Calculated properties

C<sub>8</sub>H<sub>10</sub>K<sub>2</sub>O<sub>10</sub> in P2<sub>1</sub>/c was studied in r2SCAN+rVV10, where its bulk over shear modulus equals 1.93, its longitudinal sound speed equals 4.98 km/s, its transverse sound speed equals 2.76 km/s, its mean sound speed equals 3.07 km/s, its Debye temperature equals 430 K and its minimum lattice thermal conductivity equals 1.3 W/(m K).
BiAu<sub>2</sub>Pd<sub>5</sub> in I4/mmm was studied in r²SCAN (remark: metallic, and in good metals electrons carry most of the heat), where its bulk over shear modulus equals 4.46, its longitudinal sound speed equals 3.77 km/s, its transverse sound speed equals 1.57 km/s, its mean sound speed equals 1.77 km/s, its Debye temperature equals 207 K and its minimum lattice thermal conductivity equals 0.59 W/(m K).
HoPmRb<sub>2</sub>S<sub>4</sub> in P2/m was studied in r2SCAN+rVV10, where its electron effective mass equals 0.57 m_e.
Within r²SCAN, RhMgAsO<sub>6</sub> in P-31c is found to have a field gradient Vzz (As) of 2.48 ×10²¹ V/m², a field gradient's asymmetry (As) of 0.00, a quadrupole coupling size (As) of 18.6 MHz, a highest NQR line (As) of 9.31 MHz, a field gradient Vzz (O) of -8.00 ×10²¹ V/m² and a field gradient's asymmetry (O) of 0.72.
AlZnMg<sub>14</sub>O<sub>16</sub> in Pmmm was studied in r²SCAN, where its mean Bader basin volume (Mg) equals 4.5 Å³, its mean Bader basin volume (Zn) equals 11.3 Å³, its mean Bader basin volume (Al) equals 3.4 Å³ and its mean Bader basin volume (O) equals 14.0 Å³.
Ga<sub>2</sub>CrTa<sub>3</sub>C<sub>2</sub> in P3m1 was studied in r²SCAN, where its largest spin moment within a sphere equals 2.06 μB.
Within r²SCAN, Au<sub>4</sub>Cu<sub>15</sub>Mn in P4/mmm is found to have a states at the Fermi level of 0.30 per eV per atom.
Zn<sub>2</sub>SrSb<sub>2</sub> in P-3m1 was studied in r2SCAN+rVV10, where its reflectance (450 nm) equals 47 %, its reflectance (550 nm) equals 45 %, its reflectance (633 nm) equals 42 % and its reflectance (650 nm) equals 42 %.